First-principles data

With DFT-r2SCAN, we obtain for trigonal In<sub>2</sub>MgNi<sub>2</sub> (P-3m1) a shear modulus G of 50.4 GPa, a Young's modulus of elasticity of 129 GPa, a negative ratio of transverse to axial strain of 0.28, a volumetric mass density of 7.23 g/cm³, a hydrostatic bulk modulus of 96.0 GPa and a Ranganathan–Ostoja-Starzewski anisotropy index of 0.22.
With DFT-r2SCAN, we obtain for orthorhombic GaInS<sub>5</sub>Sr<sub>2</sub> (Cmc2<sub>1</sub>) a hole effective mass along [100] of 1.5 m_0, a m*<sub>h</sub>,∥c of 2.0 m_0 and a b-axis hole effective mass of 3.7 m_0.